Sc$_{4}$N (Cmce) was studied in PBEsol, where its V/N equals 19.0 Å³ per atom. Within PBEsol+DMFT, Zr$_{2}$CrAu (P4/mmm) is found to have a highest long-lived on-site d-electron moment in the paramagnetic (PM) phase of 0.502 Bohr magnetons, an instantaneous d-shell moment (maximum over sites) of 1.970 Bohr magnetons and a mass enhancement m*/m of 1.217. Within LDA, Hg$_{3}$Zn$_{4}$Te$_{7}$ (R3m) (R3m order with 14% unlike pairs) (remark: doubtful: it includes the strain energy of another functional's geometry) is found to have a ΔE$_{f}$ of -0.16 eV per atom. Sc2In2Sb3F3 (C2) was studied in PET-MAD-S 1.6+D3(BJ) (machine-learned potential), where its bulk modulus equals 41 GPa. NbMo$_{3}$Se$_{7}$Te (P3m1) was studied in HSE06+D3(BJ) (remark: doubtful: it includes the strain energy of another functional's geometry), where its ΔE$_{f}$ equals -0.72 eV per atom. Within SevenNet-0 (machine-learned potential), NbSn (I4/mmm) (-0.8% uniaxial strain along [001]) is found to have a V/N of 23.4 Å³ per atom. Within PET-OMAD-S (machine-learned potential), Ni$_{2}$Ge (P6$_{3}$/mmc) (-1.6% uniaxial strain along [11-20]) is found to have a V/N of 11.4 Å³ per atom. KMgBiI$_{6}$ (P312) was studied in PBEsol, where its frequency of the lowest Γ-point optical mode (negative values denote imaginary frequencies) equals 18.73 1/cm, its mean electronic dielectric constant ε$_{∞}$ equals 4.503, its isotropically averaged refractive index n(λ → ∞) equals 2.122 and its linear birefringence (e-ray index minus o-ray index) equals -0.245. CaAu4P2 (R-3m) was studied in vdW-DF3-opt2, where its calculated band gap equals 0.00 eV. Within vdW-DF-C09, Li$_{7}$TaO$_{6}$ (R3) is found to have a reciprocal of the direction-averaged inverse hole effective mass of 1.162 m_e. InAl$_{4}$N$_{2}$As$_{3}$ (R3m) was studied in SevenNet-0 (machine-learned potential), where its frequency of the lowest Γ-point optical mode (negative values denote imaginary frequencies) equals 41.80 1/cm. Ni2CuTi5 (Imm2) was studied in HSE03, where its calculated band gap equals 0.00 eV. Co$_{2}$Pt$_{2}$Ni$_{3}$ (C2/m) (+1.6% uniaxial strain along [010]) was studied in EAM (force field), where its energy difference ΔE with respect to the unstrained lattice equals 0.848 meV per atom and its uniaxial normal stress (compression negative) equals 1.497 GPa. Within PET-MAD-S 1.6 (machine-learned potential), HfZrS3Se (Cm) (remark: doubtful: it includes the strain energy of another functional's geometry) is found to have a ΔE$_{f}$ of -1.76 eV per atom. SrSn$_{2}$Se$_{3}$ (Immm) was studied in r2SCAN, where its electron effective mass m* equals 0.17 m_e. Hf$_{2}$ZrSnS$_{8}$ (C2/m) was studied in SevenNet-l3i5+D3(BJ) (machine-learned potential), where its ΔE$_{f}$ equals -1.37 eV per atom. Nb4Mo3Ni2 (P-3m1) (-1.5% uniaxial strain along [1-100]) was studied in r2SCAN, where its calculated band gap equals 0.00 eV. Ni$_{2}$Al$_{3}$ (I4/mmm) was studied in PBEsol+DMFT, where its highest long-lived on-site d-electron moment in the paramagnetic (PM) phase equals 0.020 Bohr magnetons, its instantaneous d-shell moment (maximum over sites) equals 0.927 Bohr magnetons and its mass enhancement m*/m equals 1.103. Within PBEsol, Fe$_{4}$Co$_{2}$PdNi (P4mm) (+1% uniaxial strain along [110]) is found to have a net magnetization of 1.92 μ_B/atom. orthorhombic perovskite BaTiO$_{3}$ (+4.5% shear strain between [010] and [100]) was studied in vdW-DF-C09, where its energy difference ΔE with respect to the unstrained lattice equals 10.49 meV per atom and its τ$_{shear}$ equals 5.831 GPa. Fe5Cu3 (R-3m) was studied in PBEsol, where its V/N equals 11.2 Å³ per atom. Within PET-MAD-S 1.6 (machine-learned potential), Mg4CdHgCu2Se8 (Pm) is found to have a frequency of the lowest Γ-point optical mode (negative values denote imaginary frequencies) of 18.58 1/cm. FeAl5Cd (Ama2) was studied in PBEsol, where its V/N equals 15.6 Å³ per atom. Within r2SCAN, Hf$_{2}$W$_{2}$N$_{3}$ (Imm2) (-3% biaxial strain in the (010) plane) is found to have a V/N of 11.4 Å³ per atom.